Computed values

| Crystal | Symmetry | Functional | Result |
|---|---|---|---|
| orthorhombic RbGe2SiP3 | Pmc21 | hybrid DFT (HSE06) | theoretical least direct gap 1.94 eV; theoretical band gap with spin-orbit coupling 1.53 eV |
| SrIrGa | P-6m2 | DFT (r2SCAN) | absorption of a small sphere in water (400 to 700 nm) 15 μm²/μm³; absorption of a small sphere in water (700 to 1350 nm) 8.1 μm²/μm³ |